When ZnGaON (Pmc21, no. 26) is calculated with AMSET without the carriers' screening of phonons (r²SCAN's bands fitted to HSE06's, with spin-orbit coupling), the POP share of the total hole scattering rate at 300 K (pure crystal) is 67 %, the p-type power factor anisotropy at 300 K (AMSET, best-axis peak over worst-axis value at the same doping) is 102.0, the AMSET best-axis power factor S²σ at optimal hole doping at 300 K is 19.2 μW/(cm K²), the p-type conductivity at p = 10¹⁹ cm⁻³ and 300 K (AMSET) is 30 S/cm and the hole drift mobility μ computed using AMSET at a carrier density of 10¹⁹ cm⁻³ and 300 K is 19 cm² V⁻¹ s⁻¹.